Calculated properties

CH2NH* → CHNH* + H* on Mo(321) by harmonic transition-state theory on r²SCAN+rVV10//rev-vdW-DF2 (remark: the same calculation in rev-vdW-DF2 missed its lab check on barriers) -> log10 of the forward rate constant in s⁻¹ (200 °C) 9.1, log10 of the forward rate constant in s⁻¹ (300 °C) 9.8, log10 of the forward rate constant in s⁻¹ (400 °C) 10.3, log10 of the backward rate constant in s⁻¹ (300 °C, per site at unit coverages) 3.9, log10 of the reaction probability per collision from the gas (300 °C) 0.0
cyclo[CH(CH2CH3)CH2CH2CH2CH2]* + * → cyclo[C(CH2CH3)CH2CH2CH2CH2]* + H* over Rh(211) by harmonic transition-state theory on r²SCAN+rVV10//rev-vdW-DF2 (remark: the same calculation in rev-vdW-DF2 missed its lab check on barriers; the slab's lower magnetic state isn't used) -> log10 of the forward rate constant in s⁻¹ (200 °C) 9.2, log10 of the forward rate constant in s⁻¹ (300 °C) 9.7, log10 of the forward rate constant in s⁻¹ (400 °C) 10.1, log10 of the backward rate constant in s⁻¹ (300 °C, per site at unit coverages) 5.4, log10 of the reaction probability per collision from the gas (300 °C) 0.0
H–O bond cleavage in adsorbed OH, leaving H* and O*, on tetragonal MoSi2(112) with Si termination by harmonic transition-state theory on r²SCAN+rVV10//rev-vdW-DF2 (remark: the same calculation in rev-vdW-DF2 missed its lab check on barriers; the surface itself rearranges) -> log10 of the forward rate constant in s⁻¹ (200 °C) -3.5, log10 of the forward rate constant in s⁻¹ (300 °C) -0.7, log10 of the forward rate constant in s⁻¹ (400 °C) 1.2, log10 of the backward rate constant in s⁻¹ (300 °C, per site at unit coverages) -1.1
reaction of adsorbed RuCl2(CO)3 with adsorbed Si(CH3)3 to form adsorbed RuCl(CO)3 and SiCl(CH3)3 on Ru(0001) by harmonic transition-state theory on rev-vdW-DF2 (remark: this method missed its lab check on barriers; an earlier saddle may be higher) -> log10 of the forward rate constant in s⁻¹ (200 °C, per site at unit coverages) -3.5, log10 of the forward rate constant in s⁻¹ (300 °C, per site at unit coverages) -0.8, log10 of the forward rate constant in s⁻¹ (400 °C, per site at unit coverages) 1.1, log10 of the backward rate constant in s⁻¹ (300 °C, per site at unit coverages) 2.5